Calculated properties

Within HISS, oxygen vacancy with 2 incorporated fluorine atoms near the interface of amorphous HfO2 on amorphous InGaZn4O7 (1.0 Å into the amorphous HfO2 from interface 1) (remark: one site in one model; shallow levels aren't counted) is found to have a stable charge across the gap of amorphous InGaZn4O7 of 0.00 e.
interstitial H near the interface of amorphous Al2O3 on amorphous InGaZn4O7 (2.2 Å into the amorphous InGaZn4O7 from interface 1, bonded to 1 O at charge +1, bonded to 2 Ga at charge -1) was studied in DFT-HSE06 (remark: one site in one model; shallow levels aren't counted), where its stable charge across the gap of amorphous InGaZn4O7 equals 1 e.